Computed values

1. gaseous TiH(NHMe)3, name: hydridotris(methylamido)titanium: ωB97X-D3(BJ) central atom–ligand distance d(Ti–H) 1.720 Å, central atom–ligand distance d(Ti–N) 1.878 Å, ∠H–Ti–N 106 °, smallest N–Ti–N bond angle 112 °, largest nitrogen–titanium–nitrogen bond angle 113 °
2. ligand-exchange pathway from Ti(CH3)Cl3 + AlH3 to TiHCl3 + AlH2(CH3) in the gas phase: ωB97X-D3(BJ) interatomic distance R(Ti-H) of the newly created bond in the first product 1.65 Å, Mayer bond index for the Ti-H bond formed in the first product 0.97, charge on Ti in the first product from Hirshfeld population analysis 0.44 e, d(Al–C) of the new bond in the second product 1.95 Å, Mayer bond order of the second product's new aluminum–carbon bond 1.07, q(Al) (Hirshfeld, second product) 0.52 e